Formula	Symmetry	System	Theory	Remark	Result
(100)-oriented SrPSe3 surface	P21/c, No. 14	11.5 Å thick film	PBEsol	-	mean distance to the nearest neighbour 2.369 Å; distance between the film's outermost nuclei 9.475 Å; shortest distance between two atoms 2.166 Å
Pt6AgSn	P4/mmm, No. 123	magnesium substitutional on silver (Mg_Ag), on 1 of 4 sublattice sites	LDA	doubtful: it includes the strain energy of another functional's geometry	substitution energy -2.74 eV